Calculated properties

Formula	Space group	System	Functional	Result	experiment
orthorhombic Sr$_4$CdInSi$_2$ (strontium cadmium indium silicide)	Pmm2	1 + 1 superlattice	revTPSS	reflectivity at 589 nm 44.24 %; n(589 nm) 2.570; k (589 nm) 2.386; n(193 nm) 0.988; k (193 nm) 1.541	-
monoclinic ZrSnS$_4$ (zirconium tin sulfide)	C2/m	-	rev-vdW-DF2	reflectivity at 589 nm 33.15 %; n(589 nm) 3.078; k (589 nm) 1.337; n(193 nm) 1.887; k (193 nm) 2.474	-
tetragonal YbPdPtPb intermetallic	P4/mmm	2 + 2 superlattice	DFT-r2SCAN	reflectivity at 589 nm 67.96 %; n(589 nm) 1.946; k (589 nm) 3.952; n(193 nm) 1.234; k (193 nm) 1.765	-
cubic perovskite lanthanum aluminium oxide	-	-	evGW0@r2SCAN	reflectivity at 589 nm 11.47 %; n(589 nm) 2.024; k (589 nm) 0.000	LaAlO3 (R-3c): refractive index 2 (single crystal, at 611 nm)
tetragonal Ta$_2$Pd intermetallic	P4/nmm	-	DFT-r2SCAN	reflectivity at 589 nm 56.20 %; k (589 nm) 3.417; n(193 nm) 1.565	-
SrSiO3	Pm-3m	-	HSE06+BSE	reflectivity at 589 nm 10.82 %; n(589 nm) 1.980	SrSiO3 (monoclinic): refractive index 1.637 (at 589 nm, larger of two listed indices)
hexagonal ordered Zr$_{1.5}$Ti$_{1.5}$Sn	P$\bar{6}$m2	1 + 1 superlattice	BEEF-vdW	reflectivity at 589 nm 53.95 %; n(589 nm) 2.983; k (589 nm) 3.170; n(193 nm) 1.199; k (193 nm) 2.426	-
tetragonal Cr$_4$Ga intermetallic	I4/m	-	AM05	reflectivity at 589 nm 64.52 %; n(589 nm) 4.883; k (589 nm) 4.521; n(193 nm) 1.528; k (193 nm) 2.325	-
trigonal NiSnBi$_2$ intermetallic	P3m1	-	DFT (LDA)	reflectivity at 589 nm 53.28 %; n(589 nm) 2.789; k (589 nm) 3.086; n(193 nm) 0.901; k (193 nm) 1.797	-
SrCaTi2O6	P4/mmm	1 + 1 superlattice	HSE06+BSE	reflectivity at 589 nm 18.35 %; n(589 nm) 2.498	-
TaTiW2	P4/mmm	1 + 1 superlattice	TM	reflectivity at 589 nm 47.95 %; n(589 nm) 2.839; k (589 nm) 2.660; n(193 nm) 1.054; k (193 nm) 2.998	-
TaW	Pm-3m	-	TM	reflectivity at 589 nm 48.06 %; n(589 nm) 2.837; k (589 nm) 2.670; n(193 nm) 1.226; k (193 nm) 3.555	-
TaPd2Ni	I4/mmm	-	BEEF-vdW	reflectivity at 589 nm 58.32 %; n(589 nm) 4.837; k (589 nm) 3.514; n(193 nm) 1.006; k (193 nm) 2.406	-
tetragonal YbPd$_2$Pt intermetallic	P4/mmm	-	DFT-PBEsol	reflectivity at 589 nm 54.28 %; n(589 nm) 2.959; k (589 nm) 3.196; n(193 nm) 1.416; k (193 nm) 2.128	-
trigonal MnO$_2$Se$_2$Sr$_2$Zn	P3m1	-	DFT-HSE06	reflectivity at 589 nm 14.33 %; n(589 nm) 2.218; k (589 nm) 0.001; n(193 nm) 2.533; k (193 nm) 1.067	-
tetragonal Cd$_2$OTe	I$\bar{4}$2d	-	DFT-PBEsol	reflectivity at 589 nm 34.03 %; n(589 nm) 3.338; k (589 nm) 1.192; n(193 nm) 1.575; k (193 nm) 2.001	-